PBEsol predicts that ordered Mg0.5Zn0.5O(11-20) (P3m1, #156) (6.5 Å film) has a surface energy σ of 1.23 J/m^2. PBE gives the sodium lithium aluminum fluoride Na2LiAlF6 (Fm-3m, #225) a bulk modulus B of 58 GPa. PBE predicts that a (11-20)-oriented surface of gallium aluminum oxide GaAlO3 (R-3, #148) (9.9 Å film) has a mean nearest-neighbour (NN) spacing of 1.865 Å, a slab thickness between the outermost nuclei of 9.438 Å and a minimum nearest-neighbour distance of 1.768 Å. optB88-vdW gives NiRuSi4 (P4/mmm) a theoretical band gap of 0.00 eV. LDA predicts that intermetallic MnFe5 (P2/m, #10) has a near-Fermi-level density of states (DOS, window half-width ≈ 0.2 eV) of 1.191 states/eV per atom, a spin polarization near the Fermi level of 37.61 % and a largest atomic spin magnetic moment of 2.061 μ_B. PET-OMat-S (machine-learned potential) gives the point defect Vac_Se^0 (site 4 of 4) in ordered Sn0.25Ge0.75Se (Pm, #6) (32-atom cell, from the pure elements) (remark: doubtful: it includes the strain energy of another functional's geometry) a formation energy E_f of 2.08 eV. r²SCAN gives P substituting for Se in NaSbSe2 (R-3m) (1 in 32) (remark: doubtful: the cells may differ in a second way, such as a distortion that only some of them made, so their differences needn't come from the stated change) a length of lattice vector a of 4.116 Å, a lattice parameter c of 21.14 Å and a volume change per atom of -0.005 %. MEAM (force field) predicts that the (100) surface of FeCoNi (I4mm) (5.0 Å film) has a surface energy σ of 2.12 J/m^2. PBE gives a (100)-oriented surface of hafnium nickel germanide HfNiGe2 (Pmn21, #31) (5.8 Å film) a near-Fermi-level density of states (DOS, window half-width ≈ 0.2 eV) of 0.575 states/eV per atom. PBEsol gives Sn substituting for P (next to 3 Al and 1 Ga) in GaAlP2 (P3m1) (1 in 18) a length of lattice vector a of 3.862 Å, a lattice parameter c of 6.409 Å, a ⟨d_NN⟩ (dopant site, 4-fold coordination) of 2.571 Å and a volume change per atom of 2.035 %. PBEsol predicts that a (010)-oriented surface of platinum nickel germanide PtNiGe2 (Pmc21, #26) (17.9 Å film) has a work function Φ of 4.80 eV. AM05 gives ordered Sn0.5Ge0.5Te (P4/mmm, #123) (remark: doubtful: it includes the strain energy of another functional's geometry) a formation energy of -0.15 eV atom⁻¹. LDA gives the point defect Ga_Se^0 (site 5 of 6) in a sheet of indium gallium selenide In5GaSe6 (36-atom cell) (remark: doubtful) a work function Φ of 5.12 eV. AM05 predicts that PbSbAsO6 (P312, #149) (remark: doubtful: it includes the strain energy of another functional's geometry) has a ΔE_mix vs. P-31m PbSb2O6 and P-31m PbAs2O6 of 14.35 meV/atom. MACE-MPA-0 (machine-learned potential) predicts that the potassium mercury antimonide KHgSb (P63/mmc, #194) has a cell volume per atom of 35.9 Å³/atom. Experimentally, bulk BP (adamantine, F-43m) has a band gap of 2.0 eV (300 K). LAK gives c-BP(110) (4.8 Å film) a theoretical band gap of 0.00 eV.